First-principles data

Formula, Space group, System, Theory, Work function [eV]
monoclinic Hf6BeN4, "C2/m, monoclinic", (131) surface plane, DFT-r2SCAN, 3.41
C15 Pd2Ca, "Fd-3m, cubic", (311) surface plane, DFT-r2SCAN, 3.54
tetragonal AgPd5P, "P4/mmm, tetragonal", (101) surface plane, DFT-r2SCAN, 4.55
orthorhombic Sn4Ag4Ce3, "Immm, orthorhombic", (110) surface plane, DFT-r2SCAN, 3.01
triclinic In2Tm13, "P-1, triclinic", (101) surface plane, DFT-r2SCAN, 3.19
tetragonal AlPd2Mg, "P4/mmm, tetragonal", (001) surface plane, DFT-r2SCAN, 3.29
hexagonal FeScGe, "P-62m, hexagonal", (10-10) surface plane, DFT-r2SCAN, 3.13
tetragonal Ga2ZnSc, "P4/mmm, tetragonal", (110) surface plane, DFT-r2SCAN, 4.05
orthorhombic AlZr4N2, "Cmcm, orthorhombic", (130) surface plane, r2SCAN+rVV10, 3.71
kagome SnCo, -, "(0001) surface plane, no spin", DFT-PBEsol, 4.56
tetragonal MgHo2Ge2, "P4/mbm, tetragonal", "(100) surface plane, another cut", DFT-r2SCAN, 3.91
orthorhombic SnRh2Sc6, "Immm, orthorhombic", (111) surface plane, DFT-r2SCAN, 3.60
Ca3CoC4, C2/m, "(111) surface, no spin", DFT-r2SCAN, 2.74
Y6C2N, C2/m, (20-1) surface, DFT-r2SCAN, 3.77
orthorhombic NbScB3, "Cmcm, orthorhombic", (151) surface plane, DFT-r2SCAN, 3.67
tetragonal Pd2YSi2, "I4/mmm, tetragonal", (103) surface plane, DFT-r2SCAN, 4.12
cubic PdOsNb6, "Pm-3, cubic", (211) surface plane, DFT-r2SCAN, 3.91
alpha-Zr5Si4, -, (102) surface plane, DFT-r2SCAN, 3.81
orthorhombic GaBe2Ti2, "Cmmm, orthorhombic", (041) surface plane, DFT-r2SCAN, 4.27
CaPtCu, Pnma, (112) surface, r2SCAN+rVV10, 3.59
cubic Tc2VZr, "Fm-3m, cubic", (311) surface plane, DFT-r2SCAN, 3.70
monoclinic Y8C3O2, "C2/m, monoclinic", (221) surface plane, DFT (LDA), 2.88
monoclinic Nd5Te7, "C2/m, monoclinic", (31-1) surface plane, r2SCAN+rVV10, 3.57
monoclinic Pd2Ba5, "C2/c, monoclinic", (310) surface plane, DFT-r2SCAN, 2.33